Relaxed structures from a DFT study of these cases:
- an N vacancy with added 2 H near the interface of Si3N4 on the polar faces of GaN
- an N vacancy near the interface of Si3N4 on the polar faces of GaN

They can include metastable forms and reference structures, such as a clean host or a free molecule. Learned potentials proposed many of the starting structures, and made any amorphous part.

A periodic cell (Ga75H23N145Si50, charge +1), relaxed in r2SCAN:
293
Lattice="11.4786 0 0 -0.4415 11.4701 0 -0.2932 -0.2245 23.9293" pbc="T T T"
H 7.199 10.319 0.027
N 10.164 1.217 0.442
N 0.038 6.618 0.547
N 9.19 4.393 0.689
N 1.686 0.427 0.836
N 6.991 1.963 0.791
N 3.841 2.706 0.846
N 0.765 3.554 0.84
N 6.131 4.973 0.762
N 2.166 8.854 0.832
N 10.538 9.628 0.782
N 4.309 11.086 0.794
N 3.058 5.773 0.852
N 8.303 7.349 0.924
N 5.262 8.073 0.89
N 7.411 10.402 1.01
Ga 8.732 2.495 1.256
Ga 10.133 7.834 1.349
Ga 9.227 10.962 1.315
Ga 0.404 1.669 1.367
Ga 5.693 3.169 1.417
Ga 10.954 4.866 1.425
Ga 4.75 6.258 1.415
Ga 1.789 7.026 1.371
Ga 0.839 10.178 1.387
Ga 6.531 0.278 1.463
Ga 3.369 0.895 1.464
Ga 2.586 4.087 1.466
Ga 7.845 5.555 1.458
Ga 3.915 9.331 1.498
Ga 6.994 8.61 1.556
N 0.347 1.751 3.337
N 8.784 2.517 3.267
N 10.96 4.842 3.339
N 1.687 7.096 3.35
N 10.097 7.852 3.308
N 9.207 10.945 3.291
N 6.524 0.21 3.407
N 3.465 0.958 3.407
N 5.646 3.272 3.371
N 2.564 4.015 3.405
N 7.864 5.557 3.377
N 4.805 6.325 3.383
N 3.901 9.371 3.412
N 0.805 10.13 3.359
N 6.99 8.62 3.458
Ga 1.671 0.459 3.985
Ga 10.077 1.248 3.979
Ga 7.001 2.009 3.965
Ga 3.891 2.748 4.027
Ga 0.796 3.524 3.994
Ga 9.202 4.281 3.982
Ga 6.091 5.043 4.025
Ga 3.017 5.819 3.992
Ga -0.058 6.613 4.015
Ga 8.339 7.343 4.013
Ga 2.113 8.869 4.019
Ga 10.518 9.654 3.968
Ga 7.441 10.434 4.003
Ga 5.218 8.091 4.06
Ga 4.333 11.165 4.053
N 10.068 1.251 5.938
N 6.987 2.012 5.933
N 0.796 3.546 5.947
N 9.199 4.303 5.934
N 10.504 9.666 5.927
N 1.67 0.482 5.954
N 3.885 2.772 5.976
N 6.095 5.059 5.967
N 3.007 5.832 5.957
N -0.077 6.607 5.961
N 8.32 7.363 5.953
N 5.207 8.115 5.993
N 2.116 8.894 5.965
N 7.426 10.431 5.953
N 4.325 11.177 5.992
Ga 6.535 0.232 6.593
Ga 3.437 0.991 6.602
Ga 0.355 1.767 6.586
Ga 8.742 2.523 6.577
Ga 5.654 3.272 6.594
Ga 2.562 4.053 6.603
Ga 10.963 4.819 6.591
Ga 7.864 5.577 6.567
Ga 4.766 6.326 6.617
Ga 1.697 7.112 6.604
Ga 10.079 7.891 6.586
Ga 6.98 8.641 6.578
Ga 3.877 9.393 6.614
Ga 0.791 10.168 6.595
Ga 9.187 10.938 6.58
N 0.351 1.791 8.549
N 8.731 2.543 8.531
N 5.643 3.276 8.548
N 10.972 4.84 8.549
N 7.853 5.597 8.508
N 10.073 7.918 8.534
N 6.963 8.65 8.525
N 9.168 10.954 8.538
N 6.511 0.231 8.555
N 3.436 1.006 8.552
N 2.561 4.065 8.569
N 4.764 6.328 8.569
N 1.699 7.135 8.554
N 3.867 9.391 8.553
N 0.784 10.178 8.563
Ga 10.061 1.272 9.146
Ga 9.185 4.344 9.128
Ga 8.301 7.382 9.129
Ga 1.673 0.503 9.172
Ga 6.967 2.013 9.176
Ga 3.876 2.785 9.212
Ga 0.813 3.564 9.223
Ga 6.103 5.054 9.169
Ga 2.991 5.848 9.228
Ga -0.07 6.649 9.152
Ga 5.198 8.125 9.178
Ga 2.117 8.912 9.234
Ga 10.491 9.702 9.194
Ga 7.397 10.427 9.159
Ga 4.286 11.167 9.188
N 1.66 0.528 11.11
N 10.044 1.294 11.097
N 9.19 4.389 11.061
N 6.117 5.019 11.125
N -0.067 6.701 11.086
N 8.31 7.404 11.055
N 5.199 8.104 11.116
N 7.365 10.428 11.13
N 4.236 11.125 11.128
N 6.977 1.999 11.15
N 3.871 2.791 11.178
N 0.813 3.591 11.235
N 2.975 5.874 11.189
N 2.096 8.943 11.21
N 10.446 9.767 11.195
Ga 10.954 4.928 11.65
Ga 6.429 0.199 11.703
Ga 8.756 2.607 11.67
Ga 7.847 5.649 11.735
Ga 4.779 6.303 11.748
Ga 10.057 7.94 11.724
Ga 6.96 8.622 11.716
Ga 9.068 11.041 11.73
Ga 3.419 0.984 11.81
Ga 0.333 1.773 11.767
Ga 5.646 3.244 11.762
Ga 0.768 10.241 11.761
Ga 2.596 4.105 11.925
Ga 1.666 7.165 11.865
Ga 3.893 9.328 11.914
H 0.285 1.532 13.329
H 3.433 1.005 13.396
H 0.751 10.421 13.434
N 9.003 2.951 13.53
N 6.123 0.072 13.551
N 10.837 5.244 13.614
N 5.095 6.092 13.627
N 9.985 7.891 13.65
N 6.971 8.315 13.617
N 8.13 5.781 13.661
N 9.012 0.003 13.85
N 2.972 4.291 13.815
N 1.36 7.339 13.797
N 3.979 8.608 13.775
N 5.595 3.119 13.897
H 0.057 4.602 14.004
H 6.57 3.396 14.075
Si 9.198 4.569 14.092
Si 8.385 7.435 14.155
Si 5.428 7.674 14.205
H 9.351 10.961 14.245
Si -0.227 6.899 14.291
H 0.445 2.692 14.35
Si 4.59 4.665 14.362
H 1.632 1.048 14.518
Si 5.71 1.361 14.633
Si 6.968 11.138 14.594
Si 8.873 1.696 14.663
Si 2.527 8.297 14.668
N 0.612 3.306 15.153
Si 1.211 10.223 15.193
N 7.338 1.354 15.313
Si 2.22 3.877 15.277
H 10.155 9.801 15.325
N 1.667 0.571 15.423
N 9.259 4.225 15.748
N -0.574 10.396 15.676
N 10.186 1.709 15.829
N 3.378 2.663 15.844
N 4.75 0.43 15.947
N 5.742 7.619 15.923
N 8.524 7.883 15.872
N 6.661 10.161 15.939
N -0.37 6.772 16.04
N 4.704 4.797 16.097
Si 10.678 3.364 16.169
Si -0.078 0.652 16.256
Si 3.16 1.095 16.334
N 2.876 7.899 16.347
H 9.092 4.98 16.402
N 1.969 5.207 16.411
Si 7.073 8.566 16.454
Si 9.828 7.536 16.933
Si 5.351 10.82 16.947
Si 4.551 3.311 16.988
Si 4.483 7.855 16.99
N 1.487 10.086 17.024
H 6.467 2.064 17.106
Si 3.467 5.377 17.227
Si 0.522 5.709 17.165
Si -0.135 10.101 17.439
N -0.372 4.146 17.606
N 4.351 9.523 17.581
N 5.714 2.341 17.74
Si 2.642 9.1 17.709
H 6.848 5.991 17.842
N -0.11 0.236 17.943
N 2.579 1.309 17.914
N 10.393 8.867 17.961
N 9.425 6.385 18.111
N 6.898 0.098 18.199
N 3.499 3.961 18.194
N 4.17 6.616 18.17
N 7.13 8.733 18.171
H 2.225 0.519 18.429
H 8.761 2.074 18.639
N 0.641 6.692 18.612
Si 7.95 5.933 18.815
Si 2.694 2.693 18.939
Si 7.402 10.325 18.904
Si 10.088 3.834 19.046
N 9.686 2.144 19.056
Si 5.928 1.237 19.174
N 8.383 4.365 19.347
Si 10.391 0.639 19.418
Si 10.6 6.457 19.397
N 2.168 8.782 19.397
N 9.024 10.629 19.49
Si 6.538 8.087 19.745
Si 10.134 9.245 19.669
Si 4.33 6.216 19.881
N 4.998 -0.123 19.962
N 1.333 2.977 19.973
Si 1.642 7.203 19.979
N 3.864 2.235 20.087
N 10.957 4.914 20.076
N 5.468 4.839 20.187
N 2.604 5.801 20.301
N 7.527 6.812 20.259
N 9.925 7.723 20.331
N 4.937 7.881 20.319
N 6.678 9.717 20.338
N 6.435 2.415 20.394
N 2.171 0.272 20.511
Si 7.143 3.983 20.458
Si 1.154 4.601 20.631
N 0.007 9.856 20.584
Si 1.76 10.013 20.626
Si 3.805 0.693 20.809
Si 4.925 3.308 20.769
Si 4.814 9.691 20.837
N 11.014 0.901 21.119
Si 1.157 1.555 21.065
H -0.354 10.677 21.092
Si 8.719 7.325 21.489
H 0.185 8.184 21.528
N 0.728 7.323 21.573
N 3.167 9.842 21.714
Si 7.291 10.059 21.94
N 8.389 0.252 22.137
N 7.379 4.267 22.186
N 0.79 4.791 22.331
N 8.239 8.71 22.324
N 4.522 3.602 22.412
N 9.569 5.984 22.363
N 5.559 10.124 22.424
H 7.582 0.797 22.468
N 4.098 0.915 22.479
Si 9.816 1.23 22.514
N 1.688 2.264 22.544
N 10.133 2.999 22.515
H 5.503 6.09 22.55
Si -0.144 6.2 22.67
Si 8.982 4.362 22.849
Si 5.793 4.697 22.945
Si 4.077 10.809 22.985
Si 3.439 2.378 23.061
Si 0.39 3.317 23.053
H 1.935 8.627 23.74
H 10.172 9.385 23.69
H 7.954 7.284 23.843
H 5.003 7.902 23.8

A periodic cell (Ga75H23N145Si50, charge +1), relaxed in r2SCAN:
293
Lattice="11.4786 0 0 -0.4415 11.4701 0 -0.2932 -0.2245 23.9293" pbc="T T T"
H 7.194 10.321 0.025
N 10.169 1.205 0.437
N 0.038 6.602 0.555
N 9.193 4.381 0.685
N 1.69 0.416 0.838
N 6.994 1.956 0.789
N 3.845 2.699 0.841
N 0.766 3.538 0.84
N 6.132 4.965 0.753
N 3.058 5.765 0.85
N 2.169 8.845 0.832
N 10.542 9.616 0.781
N 4.318 11.084 0.797
N 8.305 7.34 0.919
N 5.263 8.066 0.885
N 7.415 10.395 1.008
Ga 8.737 2.485 1.248
Ga 10.133 7.824 1.348
Ga 9.231 10.953 1.31
Ga 0.405 1.657 1.366
Ga 5.697 3.162 1.412
Ga 10.956 4.853 1.423
Ga 4.751 6.251 1.408
Ga 1.79 7.018 1.369
Ga 0.842 10.168 1.385
Ga 6.537 0.272 1.464
Ga 3.373 0.889 1.461
Ga 2.588 4.077 1.46
Ga 7.847 5.546 1.451
Ga 6.996 8.603 1.549
Ga 3.918 9.326 1.493
N 0.348 1.744 3.336
N 8.785 2.511 3.262
N 10.96 4.834 3.337
N 1.688 7.09 3.349
N 10.096 7.845 3.307
N 9.209 10.938 3.288
N 6.526 0.205 3.406
N 3.465 0.953 3.405
N 5.647 3.267 3.367
N 2.564 4.01 3.401
N 7.865 5.55 3.371
N 4.805 6.319 3.378
N 3.902 9.366 3.409
N 0.806 10.123 3.359
N 6.991 8.613 3.453
Ga 1.672 0.453 3.981
Ga 10.076 1.242 3.974
Ga 7.003 2.005 3.961
Ga 3.892 2.744 4.022
Ga 0.797 3.519 3.99
Ga 9.201 4.274 3.978
Ga 6.092 5.038 4.02
Ga 3.018 5.812 3.987
Ga -0.058 6.606 4.01
Ga 8.337 7.337 4.008
Ga 2.115 8.863 4.016
Ga 10.518 9.648 3.965
Ga 7.442 10.427 3.998
Ga 4.335 11.16 4.048
Ga 5.22 8.085 4.055
N 10.064 1.248 5.933
N 6.985 2.01 5.929
N 0.795 3.544 5.943
N 9.198 4.3 5.93
N 8.317 7.359 5.949
N 10.502 9.662 5.927
N 7.423 10.427 5.948
N 1.669 0.478 5.953
N 3.884 2.771 5.971
N 6.093 5.056 5.964
N 3.007 5.828 5.953
N -0.079 6.603 5.957
N 5.207 8.111 5.989
N 2.115 8.891 5.965
N 4.325 11.174 5.986
Ga 6.535 0.23 6.588
Ga 3.439 0.99 6.594
Ga 0.351 1.767 6.577
Ga 8.739 2.521 6.573
Ga 5.652 3.269 6.591
Ga 2.562 4.05 6.602
Ga 10.962 4.816 6.588
Ga 7.862 5.573 6.564
Ga 4.765 6.324 6.615
Ga 1.695 7.106 6.596
Ga 10.077 7.884 6.579
Ga 6.979 8.638 6.575
Ga 3.88 9.39 6.605
Ga 0.789 10.165 6.59
Ga 9.182 10.937 6.572
N 3.438 1.008 8.543
N 0.343 1.796 8.538
N 8.727 2.544 8.527
N 5.639 3.276 8.545
N 10.969 4.841 8.548
N 7.849 5.595 8.505
N 1.695 7.13 8.547
N 10.068 7.91 8.529
N 6.961 8.65 8.524
N 3.87 9.392 8.545
N 9.159 10.956 8.529
N 6.507 0.232 8.55
N 2.558 4.064 8.569
N 4.76 6.329 8.569
N 0.779 10.178 8.57
Ga 1.672 0.522 9.145
Ga 10.055 1.272 9.143
Ga 9.182 4.343 9.127
Ga 8.295 7.378 9.128
Ga 6.964 2.014 9.174
Ga 3.875 2.786 9.212
Ga 0.809 3.565 9.225
Ga 6.1 5.053 9.168
Ga 2.988 5.847 9.23
Ga -0.072 6.647 9.154
Ga 5.197 8.125 9.178
Ga 2.126 8.901 9.207
Ga 10.469 9.696 9.167
Ga 7.39 10.428 9.16
Ga 4.285 11.169 9.185
N 1.655 0.546 11.089
N 10.035 1.294 11.088
N 6.972 2.002 11.146
N 9.189 4.393 11.059
N 6.112 5.021 11.123
N -0.065 6.707 11.09
N 8.304 7.404 11.054
N 5.192 8.11 11.118
N 7.358 10.431 11.13
N 4.232 11.129 11.122
N 3.866 2.791 11.179
N 0.81 3.59 11.233
N 2.966 5.884 11.191
N 2.102 8.943 11.198
N 10.426 9.764 11.183
Ga 0.76 10.241 11.565
Ga 6.422 0.206 11.709
Ga 8.75 2.61 11.668
Ga 10.955 4.929 11.654
Ga 7.842 5.647 11.737
Ga 4.775 6.306 11.745
Ga 10.049 7.933 11.727
Ga 6.956 8.624 11.717
Ga 9.054 11.052 11.742
Ga 3.415 0.986 11.817
Ga 0.317 1.778 11.789
Ga 5.642 3.245 11.768
Ga 2.593 4.107 11.926
Ga 1.664 7.173 11.885
Ga 3.898 9.342 11.921
H 0.249 1.508 13.328
H 0.616 10.579 13.339
H 3.408 0.956 13.395
N 8.991 2.952 13.525
N 6.107 0.085 13.556
N 10.846 5.252 13.615
N 5.093 6.111 13.62
N 6.962 8.319 13.615
N 8.129 5.778 13.661
N 9.972 7.896 13.653
N 2.98 4.319 13.804
N 1.34 7.423 13.813
N 3.964 8.642 13.791
N 9 -0.009 13.852
N 5.602 3.133 13.887
H 0.057 4.599 14.011
H 6.581 3.4 14.057
Si 9.201 4.567 14.092
Si 8.372 7.433 14.156
Si 5.412 7.691 14.198
Si -0.231 6.912 14.299
H 9.317 10.935 14.275
H 0.524 2.62 14.389
Si 4.599 4.679 14.358
Si 5.693 1.371 14.65
Si 6.95 11.146 14.601
Si 8.876 1.697 14.666
Si 2.496 8.406 14.694
Si 1.14 10.437 14.797
N 0.633 3.308 15.14
N 7.334 1.358 15.316
Si 2.236 3.88 15.261
H 10.243 9.719 15.3
N 1.634 0.564 15.477
N -0.491 10.332 15.642
N 9.275 4.211 15.744
N 10.208 1.693 15.799
N 3.43 2.685 15.804
N 5.722 7.625 15.914
N 8.509 7.87 15.872
N 6.639 10.16 15.94
N 4.72 0.435 15.963
N -0.371 6.765 16.041
N 4.726 4.815 16.096
Si -0.006 0.65 16.168
Si 10.7 3.346 16.153
Si 3.086 1.124 16.263
H 9.112 4.961 16.405
N 1.985 5.216 16.401
N 2.82 7.987 16.372
Si 7.061 8.565 16.454
Si 9.824 7.528 16.927
Si 4.576 3.317 16.974
Si 4.465 7.867 16.973
Si 5.329 10.821 16.956
H 6.471 2.044 17.103
Si 3.478 5.37 17.222
Si 0.535 5.705 17.166
Si -0.12 10.104 17.416
N 1.556 10.192 17.472
N -0.358 4.135 17.596
N 4.378 9.504 17.633
N 5.725 2.338 17.738
H 6.858 5.988 17.843
Si 2.69 9.038 17.848
N -0.118 0.244 17.889
N 2.489 1.39 17.876
N 10.409 8.864 17.93
H 1.828 11.044 17.976
H 1.563 1.009 18.069
N 9.437 6.375 18.107
N 6.896 0.091 18.201
N 3.534 3.969 18.194
N 4.136 6.636 18.162
N 7.141 8.721 18.169
H 8.781 2.067 18.589
N 0.662 6.685 18.623
Si 7.963 5.926 18.812
Si 2.717 2.71 18.94
Si 7.406 10.316 18.899
N 9.688 2.136 19.045
Si 10.098 3.824 19.034
Si 5.926 1.231 19.176
N 8.394 4.356 19.34
Si 10.393 0.628 19.387
Si 10.617 6.442 19.392
N 2.257 8.69 19.523
N 9.037 10.613 19.469
Si 10.155 9.231 19.649
Si 6.553 8.074 19.743
Si 4.337 6.204 19.878
N 5.007 -0.149 19.968
N 3.906 2.207 20.047
N 1.36 2.959 19.982
Si 1.657 7.154 20.034
N 10.971 4.895 20.071
N 5.48 4.828 20.177
N 2.617 5.753 20.323
N 7.545 6.801 20.257
N 9.943 7.712 20.321
N 4.959 7.858 20.329
N 6.692 9.702 20.338
N 6.452 2.404 20.396
N 2.184 0.242 20.522
Si 7.156 3.973 20.451
Si 1.163 4.574 20.641
N 0.024 9.834 20.574
Si 1.779 9.979 20.665
Si 3.813 0.675 20.801
Si 4.941 3.294 20.76
Si 4.827 9.672 20.85
N 11.021 0.888 21.097
Si 1.17 1.527 21.062
H -0.337 10.669 21.06
Si 8.737 7.316 21.482
H 0.193 8.159 21.541
N 0.73 7.295 21.603
N 3.188 9.828 21.753
Si 7.308 10.046 21.938
N 8.401 0.239 22.126
N 7.382 4.258 22.182
N 0.79 4.769 22.337
N 8.26 8.699 22.323
H 7.591 0.788 22.438
N 4.521 3.594 22.398
N 9.575 5.969 22.362
N 5.58 10.117 22.431
N 4.115 0.912 22.47
Si 9.825 1.215 22.499
N 1.691 2.243 22.544
N 10.135 2.982 22.511
H 5.504 6.082 22.541
Si -0.145 6.177 22.682
Si 8.985 4.349 22.844
Si 5.794 4.689 22.934
Si 4.097 10.808 22.988
Si 3.444 2.367 23.056
Si 0.392 3.295 23.053
H 1.94 8.618 23.74
H 10.175 9.373 23.689
H 7.96 7.277 23.838
H 5.002 7.897 23.795

A periodic cell (Ga75H23N145Si50, charge +1), relaxed in r2SCAN:
293
Lattice="11.4786 0 0 -0.4415 11.4701 0 -0.2932 -0.2245 23.9293" pbc="T T T"
H 7.194 10.325 0.026
N 10.163 1.225 0.441
N 0.038 6.622 0.545
N 9.188 4.398 0.687
N 1.686 0.432 0.837
N 6.991 1.968 0.791
N 3.841 2.712 0.843
N 0.764 3.559 0.838
N 6.13 4.979 0.758
N 2.166 8.859 0.829
N 10.537 9.633 0.777
N 4.309 11.093 0.793
N 3.057 5.779 0.854
N 8.301 7.354 0.92
N 5.261 8.079 0.888
N 7.41 10.407 1.009
Ga 8.734 2.5 1.249
Ga 10.131 7.838 1.341
Ga 9.227 10.969 1.307
Ga 0.401 1.676 1.361
Ga 5.693 3.175 1.411
Ga 10.953 4.872 1.419
Ga 4.75 6.264 1.409
Ga 1.787 7.032 1.365
Ga 0.837 10.183 1.38
Ga 6.53 0.283 1.46
Ga 3.369 0.901 1.459
Ga 2.584 4.091 1.461
Ga 7.845 5.56 1.453
Ga 3.915 9.338 1.493
Ga 6.994 8.616 1.552
N 0.344 1.755 3.333
N 8.783 2.52 3.264
N 10.957 4.845 3.336
N 1.685 7.101 3.346
N 10.094 7.855 3.303
N 9.206 10.948 3.286
N 6.523 0.214 3.406
N 3.463 0.962 3.405
N 5.645 3.276 3.367
N 2.562 4.018 3.402
N 7.863 5.561 3.374
N 4.804 6.329 3.38
N 3.9 9.375 3.409
N 0.803 10.134 3.355
N 6.989 8.623 3.456
Ga 1.669 0.463 3.976
Ga 10.075 1.251 3.974
Ga 7.001 2.014 3.959
Ga 3.891 2.752 4.02
Ga 0.794 3.527 3.987
Ga 9.199 4.283 3.977
Ga 6.09 5.046 4.019
Ga 3.015 5.822 3.982
Ga -0.061 6.616 4.007
Ga 8.337 7.346 4.008
Ga 2.111 8.874 4.012
Ga 10.515 9.658 3.96
Ga 7.441 10.437 3.997
Ga 4.332 11.169 4.048
Ga 5.217 8.095 4.055
N 1.666 0.484 5.948
N 10.065 1.251 5.934
N 6.985 2.014 5.93
N 0.792 3.546 5.942
N 9.196 4.303 5.93
N 10.5 9.668 5.921
N 7.425 10.432 5.949
N 3.884 2.775 5.97
N 6.093 5.06 5.964
N 3.005 5.834 5.95
N -0.082 6.609 5.955
N 8.317 7.364 5.95
N 5.205 8.117 5.992
N 2.113 8.897 5.961
N 4.324 11.18 5.99
Ga 6.538 0.234 6.586
Ga 3.433 0.995 6.591
Ga 0.35 1.768 6.582
Ga 8.741 2.522 6.575
Ga 5.653 3.272 6.589
Ga 2.559 4.054 6.593
Ga 10.96 4.82 6.582
Ga 7.862 5.577 6.562
Ga 4.763 6.326 6.607
Ga 1.693 7.112 6.59
Ga 10.077 7.894 6.58
Ga 6.98 8.645 6.573
Ga 3.874 9.395 6.605
Ga 0.784 10.172 6.585
Ga 9.185 10.94 6.577
N 3.431 1.01 8.543
N 0.345 1.788 8.546
N 8.73 2.539 8.532
N 5.642 3.275 8.546
N 10.967 4.837 8.541
N 7.849 5.595 8.504
N 1.692 7.132 8.541
N 10.069 7.918 8.53
N 6.962 8.654 8.524
N 9.165 10.953 8.534
N 6.517 0.232 8.551
N 2.556 4.064 8.559
N 4.761 6.327 8.565
N 3.863 9.394 8.551
N 0.776 10.181 8.555
Ga 9.182 4.34 9.123
Ga -0.077 6.644 9.14
Ga 8.299 7.38 9.122
Ga 1.669 0.504 9.166
Ga 10.058 1.264 9.155
Ga 6.968 2.013 9.175
Ga 3.872 2.788 9.202
Ga 0.807 3.562 9.216
Ga 6.101 5.053 9.165
Ga 2.983 5.845 9.212
Ga 5.199 8.122 9.155
Ga 2.101 8.91 9.205
Ga 10.484 9.703 9.198
Ga 7.403 10.429 9.168
Ga 4.29 11.181 9.159
N 8.301 7.4 11.046
N 1.66 0.526 11.102
N 10.04 1.279 11.106
N 9.185 4.384 11.055
N 6.11 5.023 11.13
N -0.073 6.694 11.073
N 5.191 8.102 11.111
N 7.372 10.426 11.143
N 4.245 11.144 11.104
N 6.974 1.997 11.153
N 3.869 2.797 11.168
N 0.809 3.588 11.223
N 2.965 5.871 11.174
N 2.082 8.936 11.191
N 10.443 9.76 11.193
Ga 10.95 4.922 11.648
Ga 6.439 0.198 11.71
Ga 8.758 2.602 11.673
Ga 7.849 5.644 11.732
Ga 4.766 6.297 11.722
Ga 10.051 7.933 11.717
Ga 6.963 8.619 11.712
Ga 3.414 0.995 11.795
Ga 0.329 1.771 11.768
Ga 5.643 3.243 11.762
Ga 1.652 7.155 11.843
Ga 3.876 9.349 11.765
Ga 0.755 10.245 11.774
Ga 9.078 11.029 11.793
Ga 2.586 4.1 11.918
H 0.295 1.547 13.327
H 3.476 1.001 13.378
H 0.753 10.417 13.415
N 9.008 2.942 13.529
N 6.113 0.034 13.563
N 10.838 5.234 13.606
N 4.986 6.143 13.625
N 9.98 7.846 13.624
N 6.97 8.292 13.611
N 8.105 5.763 13.659
N 2.964 4.279 13.807
N 1.376 7.329 13.782
N 3.997 8.761 13.842
N 9.05 -0.042 13.89
N 5.601 3.135 13.886
H 0.046 4.582 14.004
H 6.575 3.411 14.068
Si 9.193 4.562 14.091
Si 8.396 7.418 14.161
Si 5.477 7.642 14.231
H 4.265 9.689 14.208
Si -0.228 6.891 14.285
H 0.449 2.692 14.367
Si 4.568 4.667 14.362
H 9.347 10.891 14.38
H 1.706 1.067 14.477
Si 5.717 1.359 14.635
Si 6.99 11.142 14.606
Si 8.903 1.681 14.663
Si 2.405 8.342 14.731
N 0.612 3.325 15.155
Si 1.093 10.268 15.24
N 7.348 1.355 15.289
Si 2.218 3.879 15.281
N 1.718 0.601 15.385
N 9.263 4.248 15.749
N 10.849 10.465 15.675
N 10.189 1.739 15.836
N 3.401 2.675 15.838
N 4.759 0.425 15.938
N 5.725 7.634 15.934
N 8.501 7.84 15.872
N 6.647 10.155 15.935
N -0.36 6.784 16.032
N 4.712 4.811 16.091
Si -0.09 0.641 16.235
Si 10.677 3.378 16.175
Si 3.165 1.103 16.322
H 9.104 5.017 16.389
N 1.976 5.218 16.408
N 2.855 7.926 16.355
Si 7.081 8.566 16.462
Si 9.834 7.565 16.922
Si 4.564 3.321 16.984
Si 4.46 7.872 17.004
N 1.442 10.094 17.041
Si 5.356 10.828 16.961
H 6.484 2.072 17.107
Si 3.47 5.378 17.229
Si 0.524 5.72 17.165
Si -0.227 10.128 17.352
N -0.366 4.16 17.609
N 4.332 9.54 17.578
N 5.723 2.345 17.732
Si 2.607 9.133 17.725
H 6.854 6.009 17.84
N 2.584 1.315 17.902
N -0.126 0.265 17.953
N 10.382 8.873 17.97
N 9.435 6.398 18.1
N 6.901 0.104 18.201
N 3.509 3.962 18.19
N 4.163 6.623 18.168
N 7.125 8.743 18.172
H 2.164 0.532 18.378
N 0.65 6.703 18.609
H 8.745 2.1 18.686
Si 7.961 5.951 18.806
Si 2.699 2.692 18.933
Si 7.412 10.334 18.91
Si 10.09 3.848 19.048
N 9.68 2.165 19.079
Si 5.927 1.247 19.177
N 8.385 4.383 19.344
Si 10.396 0.652 19.406
Si 10.605 6.473 19.39
N 2.169 8.792 19.412
N 9.026 10.638 19.502
Si 6.54 8.094 19.747
Si 10.15 9.258 19.668
Si 4.328 6.226 19.882
N 5.004 -0.118 19.964
N 1.344 2.985 19.973
Si 1.644 7.212 19.983
N 3.881 2.236 20.073
N 10.963 4.929 20.075
N 5.468 4.85 20.185
N 2.606 5.808 20.301
N 7.533 6.822 20.256
N 9.932 7.733 20.332
N 4.938 7.889 20.317
N 6.679 9.723 20.34
N 6.442 2.43 20.39
N 2.172 0.282 20.51
Si 7.145 4.001 20.453
Si 1.157 4.609 20.628
N 0.006 9.858 20.619
Si 1.753 10.024 20.634
Si 3.806 0.697 20.806
Si 4.929 3.316 20.765
Si 4.815 9.699 20.839
N 11.014 0.911 21.122
Si 1.156 1.561 21.063
H -0.357 10.682 21.118
Si 8.725 7.335 21.485
H 0.196 8.194 21.535
N 0.733 7.329 21.578
N 3.169 9.853 21.718
Si 7.295 10.065 21.94
N 8.39 0.258 22.14
N 7.378 4.279 22.184
N 0.793 4.797 22.329
N 8.238 8.714 22.329
N 4.521 3.61 22.407
N 9.571 5.991 22.363
N 5.561 10.131 22.427
H 7.585 0.801 22.478
N 4.101 0.924 22.476
Si 9.82 1.238 22.504
N 1.689 2.271 22.543
N 10.133 3.008 22.516
H 5.499 6.099 22.55
Si -0.142 6.206 22.664
Si 8.982 4.371 22.845
Si 5.792 4.705 22.94
Si 0.39 3.324 23.049
Si 4.079 10.818 22.982
Si 3.438 2.386 23.056
H 1.935 8.632 23.737
H 10.171 9.39 23.685
H 7.952 7.291 23.84
H 5.002 7.91 23.797
